DFT results

## C8H15Cl3HgN2 in #9
r2SCAN with spin–orbit coupling results
valence-band spin splitting: 6 meV
spin-splitting energy ΔE (CB): 0.00 meV

## SnCs2I6 double perovskite
GW (G₀W₀@HSE06) results
calculated smallest direct gap: 1.77 eV
Z factor at the valence band edge: 0.77
Z_CBM: 0.80
calculated energy gap including spin-orbit interaction: 1.68 eV
calculated minimum vertical band gap in the presence of SOC: 1.68 eV

## Rh2LaCa3 in #12
r2SCAN results
ΔH_f: -0.4 eV/atom

## La4SbAs2Te in #10
r2SCAN+rVV10 results
stiffness matrix element C11: 114 GPa
stiffness matrix element C12: 34.2 GPa
stiffness matrix element C13: 49.0 GPa
stiffness matrix element C22: 113 GPa
stiffness matrix element C23: 49.0 GPa
stiffness matrix element C33: 100 GPa

## AgGa8Al2 in P4/mmm
r2SCAN results
small-sphere absorption in water over the 400–700 nm range: 2.8 μm²/μm³
small-sphere absorption in water over the 700–1350 nm range: 0.98 μm²/μm³

## K2TeO4 in #70
r2SCAN with spin–orbit coupling results
r2SCAN band gap with spin-orbit coupling: 3.49 eV

## ordered Hf0.5Ti0.5O2 in #65
r2SCAN results
E_coh (SOC): 7.17 eV/atom

## Co4Hf4Si7 in #139
r2SCAN results
ε_2^inter(0.5 eV): 78
ε_2^inter(0.75 eV): 51
ε_2^inter(1 eV): 33
ε_2^inter(1.25 eV): 26
ε_2^inter(1.5 eV): 19
ε_2^inter(2 eV): 16

## GaRuMg in #38
r2SCAN results
stiffness matrix element C44: 78.2 GPa
stiffness matrix element C55: 48.7 GPa
stiffness matrix element C66: 105 GPa

## CuLiRb2Cl6 in #225
r2SCAN results
ΔH_f: -1.5 eV/atom

## MgAgRb2Cl5 in #36
r2SCAN+rVV10 results
electric field gradient V_zz at Ag: 12.6 ×10²¹ V/m²
Ag-site field-gradient asymmetry parameter: 0.70
electric field gradient V_zz at Mg: -1.10 ×10²¹ V/m²
Mg-site field-gradient asymmetry parameter: 0.67
magnitude of C_Q(Mg): 5.31 MHz
highest Mg NQR frequency: 1.48 MHz

## Al2MnI6Cl2 in #12
r2SCAN+U+rVV10 results
electron effective mass for density of states calculations: 4.7 m_0
effective density of states at the conduction band edge at 300 K: 2.6e+20 per cm³
energy of the next same-spin conduction band above the lowest conduction band: 0.11 eV
hole effective mass m_h*: 2.4 m_0
hole DOS mass m_dh: 2.3 m_0
N_v at 300 K: 8.9e+19 per cm³

## Ag2BaSe2 in #164
r2SCAN+rVV10 results
remark: elastically unstable
stiffness matrix element C11: 82.2 GPa
stiffness matrix element C12: 38.4 GPa
stiffness matrix element C13: 36.8 GPa
stiffness matrix element C33: 83.5 GPa
stiffness matrix element C44: -2.0 GPa
stiffness matrix element C14: -0.4 GPa

## C9H13Cl3N2O in P-1
HSE06 results
calculated energy band gap: 4.2 eV

## AlMg in #63
r2SCAN results
ε_2^inter(0.5 eV): 71
ε_2^inter(0.75 eV): 78
ε_2^inter(1 eV): 49
ε_2^inter(1.25 eV): 40
ε_2^inter(1.5 eV): 41
ε_2^inter(2 eV): 21

## PuNiCs2O6 in #12
r2SCAN+U results
μ_0M_s: 0.12 T

## IrY3 in #63
r2SCAN results
Drude plasma energy ħΩ_p: 2.37 eV
rms Fermi velocity ⟨v_F²⟩^(1/2): 2.57 ×10⁵ m/s
bulk resistivity × electron mean free path: 24.4 ×10⁻¹⁶ Ω m²
ħω_p,min: 2.22 eV
ω_p,max: 2.54 eV
resistivity × MFP along the best axis: 21.1 ×10⁻¹⁶ Ω m²

## NpBaLiN3 in #63
r2SCAN results
E_hull: 0.0 meV/atom
crystal binding energy relative to isolated atoms: 4.91 eV/atom
mass density: 7.91 g/cm3
formation enthalpy with spin-orbit coupling: -1.227 eV/atom

## Ga8Cu3W2 in #220
r2SCAN results
Ga 4p electron count per atom (filled states): 2.1
occupied Ga 4p band center relative to the Fermi level: -4.07 eV

## La8As4P3S in #166
r2SCAN+rVV10 results
average QTAIM charge of La: 1.68 e
average QTAIM charge of As: -1.69 e
average QTAIM charge of P: -1.76 e
average QTAIM charge of S: -1.43 e

## BiAsS3 in #62
r2SCAN+rVV10 results
mean atomic volume: 25 A^3/atom

## Y8IrIn2 in C2/m
r2SCAN results
mean atomic volume: 28 A^3/atom

## ZrMnTlTe3 in #63
r2SCAN+rVV10 results
resistivity × MFP, worst axis: 104 ×10⁻¹⁶ Ω m²
spin polarization of the current: -100 %

## MnGeAsO in #129
r2SCAN+rVV10 results
colour parameter L*: 64
color coordinate a*: 0.00
CIELAB yellow-blue coordinate b*: -2
CIELAB chroma: 2